Calculated properties

crystal  symmetry  case  functional  remark  thickness between the outermost atoms [Å]
Ge2SeTe  Pmc21  sheet, 3 layers  r2SCAN+rVV10  doubtful: the cell's symmetry or starting geometry may have kept it from a lower structure  14.83